Computed values

According to r2SCAN, He bound to the O vacancy in IrO2 (space group P4_2/mnm) (remark: not checked against measurements) has a log10 of the vacancies per host atom needed to trap half of the He (100 °C) of -2.8, a log10 of the vacancies per host atom needed to trap half of the He (400 °C) of -1.7 and a log10 of the vacancies per host atom needed to trap half of the He (800 °C) of -1.2.